First-principles data

## SiMe3Cl adsorbed on bare NiO(100), coverage 0.73 per nm², intact
r2SCAN+rVV10 results
remark: no Hubbard U
closest bonding distance of adsorbate Cl to surface Ni: 2.51 Å
largest Δd(Si-Cl) on adsorption: 0.029 Å

## SiHCl3 adsorbate on delta-Ni2Si(100) indexed with b < a < c, Ni termination, precovered with CH2CHCH2 at 2.9 nm⁻², A = 1.05 nm²
rev-vdW-DF2 results
remark: the layer rearranges into a higher form than its reference, and a lower one may exist; a pose with a barely broken bond is lower; an adsorbed state may be short-lived
shortest interfacial Cl–Ni bond, adsorbate Cl to surface Ni: 2.30 Å
shortest interfacial Si–Ni bond, adsorbate Si to surface Ni: 2.17 Å
shortest interfacial H–Ni bond, adsorbate H to surface Ni: 1.50 Å
longest chlorine-silicon bond length in the adsorbate: 2.23 Å
adsorbate Si–H bond length: 1.86 Å